{"compound": "interstitial F in the Rh(111) subsurface", "system": "3 F* per cell, areal density 5.3 nm⁻², weakest-binding one moved to its minimum-energy site 2.15–4.3 Å under the surface, other F* staying adsorbed", "method": "RPBE on rescaled rev-vdW-DF2 geometries", "remark": "the same calculation in rev-vdW-DF2 missed its lab check on pure metals; a host atom moved far off its site; metastable, as a structure with a displaced host atom lies lower", "ΔE vs. F(ads) [eV]": 4.50}